DFT results

bare Cu(111), ordered monolayer of the phosphonic acid C10H6F17O3P (R-PO(OH)2 → RPO3* + H2, R = 1H,1H,2H,2H-perfluorodecyl), 3.64 molecules per nm², 2 per cell | optB88-vdW on rev-vdW-DF2 geometries (remark: not checked against measurements) | per-molecule reaction energy ΔEr (from the uncoated surface and gaseous reactant, ΔEr < 0 favorable) -1.91 eV